First-principles data

| Formula | Symmetry | Theory | Result |
|---|---|---|---|
| praseodymium metaborate | C2/c, monoclinic | the study of doping limits (r2SCAN, against HSE06's band edges) | n-type pinning energy below the CBM 2.25 eV; p-type pinning energy relative to the VBM 1.20 eV |
| Zn2NI | Pnma, orthorhombic | the study of doping limits (r2SCAN+rVV10, against HSE06's band edges) | n-type pinning energy below the CBM -0.41 eV; p-type pinning energy relative to the VBM 1.58 eV; higher of the two doping limits, each measured into the gap from its band edge 1.58 eV |
| Zn2GeSiAs4 | I-4, tetragonal | the study of doping limits (r2SCAN, against HSE06's band edges) | n-type pinning energy below the CBM 0.297 eV; p-type pinning energy relative to the VBM -0.31 eV |
| AgCuHgSiSe4 | I-4 | the study of doping limits (r2SCAN, against HSE06's band edges) | n-type pinning energy below the CBM 0.081 eV; p-type pinning energy relative to the VBM 0.47 eV |
| magnesium indium telluride | R-3m, rhombohedral | the study of doping limits (r2SCAN+rVV10, against HSE06's band edges) | n-type pinning energy below the CBM -0.015 eV; p-type pinning energy relative to the VBM 0.44 eV |
| chalcopyrite BeSiAs2 | - | the study of doping limits (r2SCAN, against HSE06's band edges) | n-type pinning energy below the CBM 0.172 eV; p-type pinning energy relative to the VBM -0.37 eV |
| gamma-gallium selenide | - | the study of doping limits (r2SCAN+rVV10, against HSE06's band edges) | n-type pinning energy below the CBM -0.07 eV; p-type pinning energy relative to the VBM -1.37 eV |
| Cu2CdSnTe3S | Cm | the study of doping limits (r2SCAN+rVV10, against HSE06's band edges) | n-type pinning energy below the CBM 0.28 eV; p-type pinning energy relative to the VBM -0.04 eV; min(n-type doping limit below CBM, p-type doping limit above VBM) -0.04 eV |
| MgZnS2 | P-4m2, tetragonal | the study of doping limits (r2SCAN, against HSE06's band edges) | n-type pinning energy below the CBM 0.023 eV; p-type pinning energy relative to the VBM 0.19 eV |
| Ba2CuScO4 | P4/mmm | the study of doping limits (r2SCAN, against HSE06's band edges) | n-type pinning energy below the CBM 0.733 eV; p-type pinning energy relative to the VBM 0.51 eV |
| zinc-blende CdSe | F-43m | the study of doping limits (r2SCAN+rVV10, against HSE06's band edges) | n-type pinning energy below the CBM -0.88 eV; p-type pinning energy relative to the VBM -0.19 eV; min(n-type doping limit below CBM, p-type doping limit above VBM) -0.88 eV |
| Cu9SbAs2S12 | I-42m, tetragonal | the study of doping limits (r2SCAN, against HSE06's band edges) | n-type pinning energy below the CBM -0.01 eV; p-type pinning energy relative to the VBM -1.16 eV |
| Bi2SnTe4 | R-3m, rhombohedral | the study of doping limits (r2SCAN+rVV10, against HSE06's band edges) | n-type pinning energy below the CBM 0.286 eV; p-type pinning energy relative to the VBM 0.03 eV |
| Cu2CdSiSe2S2 | C2, monoclinic | the study of doping limits (r2SCAN+rVV10, against HSE06's band edges) | n-type pinning energy below the CBM 1.01 eV; p-type pinning energy relative to the VBM 0.06 eV; min(n-type doping limit below CBM, p-type doping limit above VBM) 0.06 eV |
| Ba2BiInS5 | Cmc21 | the study of doping limits (r2SCAN+rVV10, against HSE06's band edges) | n-type pinning energy below the CBM 0.36 eV |
| NbVO5 | P4/nmm, tetragonal | the study of doping limits (r2SCAN, against HSE06's band edges) | n-type pinning energy below the CBM -0.90 eV |
| LiB6C | Amm2, orthorhombic | the study of doping limits (r2SCAN, against HSE06's band edges) | n-type pinning energy below the CBM -0.59 eV; p-type pinning energy relative to the VBM -0.24 eV |
| chalcopyrite CdSiSb2 | - | the study of doping limits (r2SCAN, against HSE06's band edges) | n-type pinning energy below the CBM 0.19 eV; p-type pinning energy relative to the VBM -0.05 eV; min(n-type doping limit below CBM, p-type doping limit above VBM) -0.05 eV |
| Lu2CdO4 | Fd-3m, cubic | the study of doping limits (r2SCAN, against HSE06's band edges) | n-type pinning energy below the CBM 0.60 eV; p-type pinning energy relative to the VBM 1.62 eV |
| strontium aluminate | Pnma, orthorhombic | the study of doping limits (r2SCAN, against HSE06's band edges) | n-type pinning energy below the CBM 1.98 eV; p-type pinning energy relative to the VBM 1.40 eV |
| Ag2InGaS4 | I-4 | the study of doping limits (r2SCAN, against HSE06's band edges) | n-type pinning energy below the CBM 0.18 eV |
| Tl2Cu2SnS4 | Fmm2, orthorhombic | the study of doping limits (r2SCAN+rVV10, against HSE06's band edges) | n-type pinning energy below the CBM 0.10 eV |
| CuHg2AlTe4 | I-42m | the study of doping limits (r2SCAN, against HSE06's band edges) | n-type pinning energy below the CBM 0.22 eV; p-type pinning energy relative to the VBM 0.15 eV; min(n-type doping limit below CBM, p-type doping limit above VBM) 0.15 eV |
| NdGaTe2 | P2_1/m, monoclinic | the study of doping limits (r2SCAN+rVV10, against HSE06's band edges) | n-type pinning energy below the CBM 0.41 eV; p-type pinning energy relative to the VBM -0.04 eV; min(n-type doping limit below CBM, p-type doping limit above VBM) -0.04 eV |
| chalcopyrite lithium indium diselenide | I-42d, tetragonal | the study of doping limits (r2SCAN, against HSE06's band edges) | n-type pinning energy below the CBM -0.16 eV; p-type pinning energy relative to the VBM 0.54 eV; higher of the two doping limits, each measured into the gap from its band edge 0.54 eV |
| Ag2Ga2Te3Se | C2, monoclinic | the study of doping limits (r2SCAN+rVV10, against HSE06's band edges) | n-type pinning energy below the CBM 0.483 eV; p-type pinning energy relative to the VBM -0.20 eV |
| InAl3Sb4 | P-43m, cubic | the study of doping limits (r2SCAN+rVV10, against HSE06's band edges) | n-type pinning energy below the CBM -0.059 eV; p-type pinning energy relative to the VBM -0.48 eV |
| CaHfN2 | R-3m, rhombohedral | the study of doping limits (r2SCAN, against HSE06's band edges) | n-type pinning energy below the CBM -1.34 eV; p-type pinning energy relative to the VBM 0.42 eV; min(n-type doping limit below CBM, p-type doping limit above VBM) -1.34 eV |
| molybdenum sulfide selenide | P-3m1, trigonal | the study of doping limits (r2SCAN+rVV10, against HSE06's band edges) | n-type pinning energy below the CBM -1.00 eV |
| zinc-blende magnesium telluride | - | the study of doping limits (r2SCAN, against HSE06's band edges) | n-type pinning energy below the CBM -0.12 eV; p-type pinning energy relative to the VBM 0.23 eV; higher of the two doping limits, each measured into the gap from its band edge 0.23 eV |
| ScAs5 | P2_1/m, monoclinic | the study of doping limits (r2SCAN, against HSE06's band edges) | n-type pinning energy below the CBM -0.84 eV |
| Cd2BeO3 | Cmc2_1, orthorhombic | the study of doping limits (r2SCAN, against HSE06's band edges) | n-type pinning energy below the CBM -1.25 eV; p-type pinning energy relative to the VBM 0.68 eV |